Computed values

WRh2 in Cmcm, No. 63 was studied in GGA-PBEsol, where its cell volume per atom equals 14.1 A^3/atom. Nb2W3Ta4 in P-3m1, No. 164 was studied in HSE, where its cell volume per atom equals 17.1 A^3/atom.